DFT results

Within r2SCAN, hexagonal MgScSi (space group P$\bar{6}$2m) is found to have a calculated band gap of 0.00 eV.

orthorhombic Y$_2$Se$_3$Br (space group Immm) was studied in HSE06, where its calculated band gap equals 1.03 eV.